CaNiCuSi2 [#119], V_Ca^{0} defect, 25-atom supercell, elemental reference states / r2SCAN+rVV10 / formation enthalpy: 3.95 eV
Ti3RhPt2 [#123] / DFT (PBEsol) / V/N: 14.8 Å³/atom
Mo3ReS6Te2 [#25], V_S^{0} defect (site 3 of 3), calculated in a cell of 24 atoms / r2SCAN+D3(BJ) / avg. 1NN radial relaxation around the defect (+ outward, − inward): -0.007 Å / largest displacement of a host atom: 0.083 Å
Ti3Ir2Ge3(10-10) [#189], 6.1 Å thick / r2SCAN meta-GGA / mean nearest-neighbour (NN) spacing: 2.548 Å / vertical distance between the film's topmost and bottommost nuclei: 4.095 Å / minimum interatomic distance: 2.498 Å
Ca2In2Bi3(110) [#12], 8.7 Å thick / HSE03 / electronic DOS in a window of about ±0.2 eV centered on the Fermi energy: 0.484 states/eV per atom
Ti4Mo2CoNi [#139] / DFT-LDA (remark: doubtful: it includes the strain energy of another functional's geometry) / formation enthalpy: -0.28 eV atom⁻¹
Ge15Si [#42], Al_Ge defect (site 4 of 5), 1/30 substitution / HSE06 hybrid DFT (remark: doubtful: it includes the strain energy of another functional's geometry) / ΔE_sub: 0.50 eV
RhTeBr [#12] / rVV10 (remark: without LO-TO splitting) / maximum zone-center phonon frequency (no LO-TO splitting): 221 cm^-1